First-principles data

Compound, Symmetry, Case, Method, Remark, Result
ZrHfO₄, "Pc, #7", "tungsten-vacancy pair (WHf–VZr), polar orthorhombic phase, Hf and Zr in alternate (001) planes, charge -1, spin 1/2, about C1 symmetry, nucleus: O with 1 Hf at 2.12 Å, 1 Zr at 2.13 Å and 1 O at 2.22 Å, with the most spin", HSE06, this charge is never the stable one, isotropic part of the ¹⁷O hyperfine tensor -46.3 MHz; anisotropic ¹⁷O hyperfine coupling constant b (A∥ = a + 2b) -124 MHz; ¹⁷O quadrupole coupling constant -13.7 MHz; asymmetry parameter η 0.29; site spin magnetisation (Voronoi-cell integration) 0.819 electrons; local s-channel spin population (PAW-sphere projection) 0.012 electrons
baddeleyite (ZrO₂), -, "germanium-germanium pair (GeZr–GeZr), charge +1, spin 1/2, about Ci symmetry, nucleus: Zr with 7 O at 2.01 to 2.31 Å, 2.26 Å from the atom with the most spin, mean of 2 alike", HSE06, the isotropic part lacks core polarization, "b(⁹¹Zr) (axial hf coupling, A∥ = a + 2b) -0.93 MHz"